Calculated properties

At the LAK on r2SCAN geometries level, an O atom (bonded to 3 In; 3.47 Å from the defect) at interstitial H (charge -1; as H on metal; nearest metals In at 1.9 Å, Ga at 2.0 Å, Zn at 2.6 Å, Ga at 3.1 Å and Zn at 3.4 Å) in am-InGaZnO₄ (remark: such values missed their lab check; a learned potential made the glass; usually not the lowest form at this charge) shows a ¹⁷O C_Q of 4.98 MHz.